Computed values

Task: estimate the PBEsol result for AuCuSn2 [#164] (+2.4% strain applied along the [0001] axis).
Answer: density of states within about 0.2 eV of the Fermi energy 0.331 states/eV per atom, Fermi velocity averaged over the Fermi surface 11.33 10⁵ m/s and elastic strain energy 4.433 meV atom⁻¹